crystal; space group; method; E_f [eV atom⁻¹]
Ti2Nb4N3Cl5F; No. 8; r2SCAN+D4; -1.70
LiCd2InTe4; No. 82; HSE06+D3; -0.59
Sc2AlTe; No. 63; DFT-r2SCAN; -0.88
NaMg4Ti; No. 51; r2SCAN+rVV10; 0.11
Sc2SiS; No. 194; DFT-PBEsol; -1.30
CuTi3S6; No. 160; DFT-r2SCAN; -1.32
AgMo3O10; No. 13; r2SCAN+U; -1.62
NaLi2Mg2Hf4B10; No. 156; DFT-r2SCAN; -0.70
Fe3Pt; No. 123; DFT-r2SCAN; -0.17
TaPt3; Pmmn; DFT-r2SCAN; -0.77
TlIn2O4; Fd-3m; DFT-r2SCAN; -1.47
HgZn6O7; No. 5; r2SCAN+rVV10; -1.46